First-principles data

Calculations on tetragonal Li2PtF6 (lithium hexafluoroplatinate(IV)) (P42/mnm) with r²SCAN+rVV10 yield a magnetic moment of 0.00 μB/atom.
With r²SCAN, harmonic, we obtain for rhombohedral Li1 N2 Nb1 (R-3m) a lowest optical phonon at Γ (negative if imaginary) by r2SCAN of -97 cm⁻¹, a highest phonon at Γ without the LO shift by r2SCAN of 670 cm⁻¹, a lowest phonon among the waves that double the cell (negative if imaginary) by r2SCAN of -118 cm⁻¹, a most imaginary phonon (negative, or 0 if there is none) by r2SCAN of -118 cm⁻¹ and a top of the phonon spectrum by r2SCAN of 707 cm⁻¹.
Calculations on 6H-CaAlSi with DFT-r2SCAN yield a volume of 22.3 Å³/atom.
With DFT-r2SCAN, we obtain for LaYN2 (R-3m) a density of 6.40 g/cm³, an energy above competing phases of 43 meV/atom and a cohesive energy of 6.10 eV/atom.